First-principles data

With r2SCAN, we obtain for Tl2Al2Sb2O7 in P-3m1, trigonal a heat of formation of -2.0 eV atom⁻¹.

Calculations on stannite Cu2HgSnSe4 in I-42m with r2SCAN yield a principal EFG component Vzz at the Se site of 21.8 ×10²¹ V/m² and a selenium electric field gradient (EFG) asymmetry parameter of 0.65.

Calculations on LiNb3Cl8 in Cmce, orthorhombic with r2SCAN yield an electron band mass of 19.00 mₑ.

With r2SCAN, we obtain for La2Ir3AuGa4 in P-4m2 a C11 of 149 GPa, a C12 of 116 GPa, a C13 of 124 GPa, a C33 of 179 GPa, a C44 of 43.7 GPa and a C66 of 9.0 GPa.